Relaxed structures from a DFT study of As on Ga's site next to Ga on As's site in GaAs (F-43m)

They can include metastable forms, forms that only their symmetry keeps from distorting, and reference structures, such as a clean host or a free molecule. Many lattices were held, and may come from another functional. Learned potentials proposed many of the starting structures, and made any amorphous part.

A supercell with the defect (108 As and 108 Ga atoms), relaxed in r2SCAN:
216
Lattice="0 0 -17.0037 17.0042 0 0 0 -17.0043 0" pbc="T T T"
Ga 11.329 -16.994 -16.992
Ga 8.498 -14.17 -17
Ga 5.669 -11.342 -17
Ga 2.846 -8.512 -16.992
Ga 0.056 -5.666 -16.977
Ga 14.174 -2.779 -16.978
As 1.394 -15.595 -15.594
As 7.08 -15.591 -15.591
As 12.751 -15.582 -15.582
As 4.247 -12.759 -15.591
As 9.918 -12.752 -15.586
As 15.587 -12.753 -15.583
As 1.417 -9.923 -15.586
As 7.086 -9.921 -15.586
As 12.753 -9.918 -15.586
As 4.256 -7.087 -15.582
As 9.92 -7.085 -15.587
As 15.586 -7.075 -15.598
As 1.445 -4.263 -15.552
As 7.085 -4.251 -15.584
As 12.764 -4.253 -15.599
As 4.243 -1.437 -15.595
As 9.916 -1.417 -15.586
As 15.572 -1.389 -15.55
Ga 8.498 -17.002 -14.169
Ga 0.011 -14.173 -14.171
Ga 5.667 -14.173 -14.171
Ga 11.333 -14.169 -14.168
Ga 2.838 -11.342 -14.169
Ga 8.501 -11.338 -14.169
Ga 14.173 -11.337 -14.169
Ga 0.005 -8.499 -14.173
Ga 5.67 -8.506 -14.168
Ga 11.337 -8.502 -14.17
Ga 8.502 -5.666 -14.17
Ga 14.174 -5.665 -14.166
Ga 5.665 -2.823 -14.173
Ga 11.34 -2.831 -14.175
Ga 17.002 -2.836 -14.174
Ga 2.833 0 -14.195
Ga 2.835 -5.688 -14.147
Ga 14.15 0.001 -14.145
As 4.247 -15.591 -12.758
As 9.918 -15.586 -12.752
As 15.586 -15.584 -12.752
As 7.084 -12.754 -12.754
As 12.754 -12.753 -12.752
As 4.252 -9.921 -12.752
As 9.919 -9.919 -12.753
As 15.587 -9.916 -12.755
As 7.085 -7.085 -12.753
As 12.754 -7.084 -12.754
As 4.254 -4.251 -12.752
As 9.922 -4.251 -12.756
As 15.588 -4.251 -12.75
As 1.418 -1.415 -12.76
As 1.416 -12.749 -12.748
As 1.416 -7.097 -12.74
As 7.089 -1.418 -12.749
As 12.74 -1.418 -12.74
Ga 5.669 -17.002 -11.34
Ga 2.838 -14.17 -11.34
Ga 8.501 -14.169 -11.337
Ga 14.173 -14.17 -11.335
Ga 0.003 -11.334 -11.332
Ga 5.669 -11.338 -11.337
Ga 11.336 -11.338 -11.337
Ga 2.834 -8.51 -11.33
Ga 8.501 -8.503 -11.337
Ga 14.17 -8.504 -11.338
Ga -0.001 -5.671 -11.336
Ga 5.668 -5.666 -11.336
Ga 11.334 -5.669 -11.339
Ga 2.834 -2.831 -11.344
Ga 8.504 -2.833 -11.334
Ga 14.168 -2.836 -11.337
Ga 0.003 0 -11.344
Ga 11.329 0 -11.33
As 1.417 -15.587 -9.921
As 7.086 -15.586 -9.921
As 12.753 -15.587 -9.918
As 4.252 -12.752 -9.92
As 9.919 -12.753 -9.919
As 15.587 -12.756 -9.916
As 1.416 -9.916 -9.915
As 7.085 -9.919 -9.919
As 12.753 -9.92 -9.92
As 4.251 -7.085 -9.918
As 9.918 -7.085 -9.92
As 15.587 -7.087 -9.92
As 1.418 -4.251 -9.923
As 7.082 -4.251 -9.916
As 12.751 -4.252 -9.92
As 4.251 -1.417 -9.922
As 9.922 -1.418 -9.916
As 15.587 -1.416 -9.923
Ga 2.845 -16.994 -8.509
Ga 0.005 -14.175 -8.497
Ga 5.67 -14.169 -8.505
Ga 11.337 -14.17 -8.501
Ga 2.834 -11.331 -8.508
Ga 8.501 -11.338 -8.502
Ga 14.17 -11.339 -8.503
Ga 5.668 -8.502 -8.501
Ga 11.333 -8.506 -8.505
Ga 17.001 -8.501 -8.5
Ga 2.834 -5.665 -8.506
Ga 8.499 -5.669 -8.504
Ga 14.16 -5.678 -8.514
Ga 0.003 -2.831 -8.514
Ga 5.663 -2.831 -8.498
Ga 11.337 -2.838 -8.501
Ga 8.508 0 -8.509
Ga 14.174 0 -8.505
As 4.256 -15.582 -7.087
As 9.92 -15.587 -7.085
As 15.586 -15.599 -7.074
As 7.086 -12.753 -7.085
As 12.754 -12.755 -7.084
As 1.417 -12.741 -7.096
As 4.251 -9.918 -7.085
As 9.918 -9.92 -7.085
As 15.587 -9.921 -7.086
As 1.42 -7.083 -7.082
As 7.084 -7.084 -7.084
As 12.751 -7.088 -7.088
As 4.239 -4.253 -7.074
As 9.918 -4.252 -7.087
As 15.583 -4.254 -7.102
As 1.42 -1.414 -7.094
As 7.098 -1.418 -7.098
As 12.755 -1.413 -7.083
Ga 0.056 -16.98 -5.662
Ga 8.503 -14.17 -5.666
Ga 14.175 -14.168 -5.663
Ga 2.835 -14.149 -5.687
Ga -0.001 -11.339 -5.669
Ga 5.668 -11.337 -5.665
Ga 11.335 -11.339 -5.668
Ga 2.834 -8.507 -5.665
Ga 8.5 -8.504 -5.668
Ga 14.161 -8.515 -5.677
Ga 5.672 -5.665 -5.664
Ga 11.324 -5.678 -5.678
Ga 16.966 -5.691 -5.689
Ga 14.148 -2.871 -5.69
Ga 2.86 -2.779 -5.664
Ga 8.501 -2.836 -5.67
Ga 5.693 0.001 -5.689
Ga 11.333 0 -5.665
As 1.447 -15.555 -4.262
As 7.086 -15.584 -4.252
As 12.765 -15.599 -4.252
As 4.255 -12.753 -4.252
As 9.922 -12.756 -4.251
As 1.419 -9.923 -4.25
As 7.083 -9.916 -4.251
As 12.752 -9.921 -4.251
As 4.239 -7.075 -4.252
As 9.918 -7.087 -4.252
As 15.584 -7.103 -4.254
As 1.406 -4.265 -4.262
As 7.088 -4.25 -4.25
As 12.736 -4.254 -4.255
As 4.288 -1.389 -4.266
As 9.915 -1.416 -4.251
As 15.574 -1.43 -4.264
As 15.589 -12.753 -4.249
Ga 14.149 -5.69 -2.872
Ga 14.176 -16.979 -2.778
Ga 0 -14.178 -2.834
Ga 5.668 -14.172 -2.823
Ga 11.341 -14.175 -2.83
Ga 2.835 -11.346 -2.83
Ga 8.506 -11.334 -2.831
Ga 14.17 -11.339 -2.835
Ga 0.004 -8.515 -2.83
Ga 5.665 -8.499 -2.829
Ga 11.338 -8.501 -2.837
Ga 2.861 -5.665 -2.777
Ga 8.502 -5.671 -2.835
As 0.041 -2.798 -2.793
Ga 5.664 -2.836 -2.836
Ga 11.324 -2.831 -2.831
Ga 2.797 -0.044 -2.844
Ga 8.494 0 -2.83
As 4.244 -15.594 -1.44
As 9.917 -15.587 -1.417
As 15.576 -15.555 -1.387
As 1.419 -12.76 -1.415
As 7.09 -12.749 -1.418
As 12.742 -12.741 -1.417
As 4.252 -9.922 -1.417
As 9.923 -9.916 -1.418
As 15.588 -9.924 -1.415
As 1.421 -7.096 -1.413
As 7.098 -7.097 -1.418
As 12.756 -7.083 -1.414
As 4.285 -4.263 -1.389
As 9.915 -4.251 -1.416
As 15.576 -4.266 -1.428
Ga 1.475 -1.355 -1.36
As 7.078 -1.415 -1.416
As 12.743 -1.414 -1.414
Ga 2.833 -14.197 -0.001
Ga 14.152 -14.149 0.001
Ga 0.004 -11.346 0.001
Ga 11.33 -11.331 0
Ga 8.508 -8.51 0
Ga 14.173 -8.507 0
Ga 5.691 -5.688 0.001
Ga 11.332 -5.666 0
Ga 2.793 -2.843 -0.041
Ga 8.494 -2.831 0
Ga 5.643 0 -0.001
Ga 16.995 -0.046 -0.038
